Computed values

crystal	space group	system	functional	remark	result
rhombohedral HInKSb	R3m	point defect V_K⁰, 52-atom supercell, referenced to the pure elements	MACE-MPA-0+D3(BJ) (machine-learned potential)	-	E_f 1.7 eV
monoclinic ordered Ga₀.₆Al₀.₄P₀.₄As₀.₆	C2	point defect Fe_Ga (next to 3 As and 1 P), 1 of 9 replaced	r²SCAN+rVV10	-	total magnetic moment per cell 5 μB; maximum local spin moment 3.581 μB
monoclinic AlAsB₂PSb	Cm	-	r2SCAN	doubtful	conduction-band effective mass 0.39 m_0
monoclinic Cu₄Ir₃Pt	C2/m	point defect Ag_Ir (next to 8 Cu, 2 Ir and 2 Pt), doped with 16.7% silver	SCAN+rVV10	-	mean density of states in a window of roughly ±0.4 eV centred on E_F 0.869 states/eV per atom